Calculated properties

When Al$_{2}$PSb (R3m) is calculated with DFT (r2SCAN) (remark: without LO-TO splitting), the maximum zone-center phonon frequency (no LO-TO splitting) is 418 cm⁻¹.
When Pt$_{3}$Cd (Pm-3m) is calculated with AM05 (remark: doubtful), the density of electronic states g(E) within roughly 0.2 eV on either side of the Fermi level is 0.974 states/eV per atom and the Fermi velocity averaged over the Fermi surface is 3.997 10⁵ m/s.
We ran MACE-MPA-0 (machine-learned potential) on ScAuS$_{2}$ (R3m) and found that its lowest zone-center optical phonon frequency (negative if imaginary) is 20.51 cm⁻¹.
We ran rev-vdW-DF2 on Li$_{2}$Na$_{2}$HfTe$_{4}$ (C222) (remark: doubtful) and found that its hole conductivity effective mass (directional harmonic mean) is 3.161 m0.
We ran hybrid DFT (HSE06) on CsNaOsO$_{4}$ (I-4) and found that its calculated E$_{g}$^dir is 2.596 eV, its G$_{H}$ is 5.80 GPa, its polycrystalline Young's modulus (Hill) is 15.39 GPa, its elastic stiffness c11 is 28.28 GPa, its elastic stiffness c12 is 5.51 GPa and its elastic stiffness c13 is 10.35 GPa.
We ran hybrid DFT (HSE06) on AlBiO$_{4}$ (P3$_{1}$21) and found that its calculated E$_{g}$^dir is 2.985 eV.
We ran DFT (r2SCAN) on ZrTi$_{2}$Pt$_{3}$Si$_{3}$ (P3m1) ((0001) biaxial strain, ε = -2%) and found that its strain component in the direction normal to (0001) is 1.673 %.
When YTiAl4 (F-43m) (on the lattice of YScAl4) is calculated with r2SCAN+D3(BJ), the density of electronic states g(E) within roughly 0.2 eV on either side of the Fermi level is 0.468 states/eV per atom.
When CdSnTeO6 (P312) is calculated with r2SCAN0, the calculated E$_{g}$^dir is 5.115 eV.
When HgZn4S2Te3 (R3m) is calculated with HISS, the calculated E$_{g}$^dir is 0.559 eV.
When Zn$_{3}$Se$_{2}$Te (C222) is calculated with Stillinger-Weber (force field) (remark: without LO-TO splitting), the maximum zone-center phonon frequency (no LO-TO splitting) is 321 cm⁻¹.
When Li$_{3}$Sc$_{3}$Ag$_{3}$Al$_{2}$Ga (Imm2) ((001) biaxial strain, ε = +0.5%) is calculated with DFT-PBEsol, the lowest zone-center optical phonon frequency (negative if imaginary) is 70.39 cm⁻¹.
We ran DFT-PBEsol on Ga2PAs (R-3m) and found that its lowest zone-center optical phonon frequency (negative if imaginary) is 46.91 cm⁻¹, its average κ$_{L}$ at room temperature is 28.18 W/(m K), its lattice thermal conductivity perpendicular to the c axis at room temperature is 29.22 W/(m K), its c-axis lattice thermal conductivity at room temperature is 26.11 W/(m K) and its mean phonon thermal conductivity κ$_{ph}$ at room temperature, excluding phonon-isotope scattering is 28.91 W/(m K). Measurements on GaP0.5As0.5 (alloy, F-43m) find a thermal conductivity of 0.14 W/(cm K), or 14 W/(m K) (polycrystal, 273 K, Te-, Se- or Si-doped, n = 2-4e18 cm-3).
We ran MACE-MPA-0 (machine-learned potential) on Nb$_{3}$V$_{3}$C$_{5}$N (P4/mmm) and found that its elastic stiffness c44 is 119.9 GPa, its ν$_{VRH}$ is 0.269, its polycrystalline longitudinal sound velocity is 8.537 km/s, its shear sound speed (polycrystalline) is 4.802 km/s and its elastic Debye temperature θ$_{D}$ is 731.6 K.
We ran DFT (r2SCAN) on rock salt aluminum nitride ((110) biaxial strain, ε = -3%) and found that its strain energy is 36.43 meV atom⁻¹ and its mean in-plane normal stress in the tension-positive convention is -24.56 GPa.
We ran hybrid DFT (HSE06) on Na2PtSe2 (Cmc21) (+2.4% uniaxial strain along [010]) and found that its calculated E$_{g}$^dir is 2.459 eV, its strain energy is 1.157 meV atom⁻¹ and its longitudinal stress in uniaxial tension (+) or compression (−) is 0.660 GPa.
We ran DFT-PBEsol on VNi$_{5}$ (Cmmm) and found that its lowest zone-center optical phonon frequency (negative if imaginary) is 182.8 cm⁻¹.
We ran hybrid DFT (HSE06) on MgSc2ZrN4 (I-42m) and found that its bulk modulus K is 142 GPa.
When InGa$_{3}$BNP$_{4}$ (Cm) is calculated with PET-OMAD-S (machine-learned potential), the ΔH$_{f}$ is -0.22 eV per atom.
When Ga7NP6 (I-4m2) is calculated with DFT (r2SCAN), the lowest zone-center optical phonon frequency (negative if imaginary) is 64.11 cm⁻¹.
We ran DFT (LDA) on Ba$_{2}$CuO$_{2}$F (R-3m) and found that its CBM effective mass is 0.91 m0.
We ran DFT (r2SCAN) on BaCaOsO6 (P3) and found that its ε$_{s}$ is 24.3.
We ran vdW-DF3-opt2 on Ba$_{2}$SH$_{2}$ (P-3m1) (under 8 GPa) and found that its volume is 21.6 A^3/atom.
We ran DFT-PBEsol on PdCuSbO (P4/nmm) and found that its volume is 17.9 A^3/atom.